DFT results

At the r2SCAN level, BeB2S4 (#82) shows a static k value of 7.6.
According to r2SCAN, Tl2AgAl3Si3O12 (Cc) has a theoretical density of 3.92 g/cm3, a ΔE vs. competing phases of 35 meV per atom and a cohesive energy of 5.76 eV per atom.
According to Boltzmann equation in PET-MAD, on a structure that the potential relaxed and DFT didn't, SrPb2Ge2O7 (#167) (temperature: 300) has an avg. phonon linewidth/frequency (300 K, BTE, ML potential) of 9.97 %.
According to r2SCAN, Zn3GaAl5 (#156) has an enthalpy of formation of 0.03 eV per atom.